hexagonal NdSm (space group P6_3/mmc) / PW91 / magnetic moment per atom 5.24 μ_B/atom
tetragonal PbFe2SrO6 (space group P4/mmm) / GGA-PBE / magnetic moment per atom 0.73 μ_B/atom
hexagonal FeInO3 (space group P6_3/mmc), shear strain of +5.4% between the [0001] and [11-20] directions / SCAN / magnetic moment per atom 0.96 μ_B/atom
orthorhombic Cr2OSCl2 (space group Pmm2) / r2SCAN+rVV10 / magnetic moment per atom 1.00 μ_B/atom